First-principles data

Au7AgCuSn3 in Imm2, -1.2% uniaxial strain along [010]
functional: DFT (PBEsol)
density of states within about 0.4 eV of the Fermi energy: 0.312 states/eV per atom
strain-induced change in total energy: 0.469 meV/atom
σ (uniaxial, tension positive): -0.677 GPa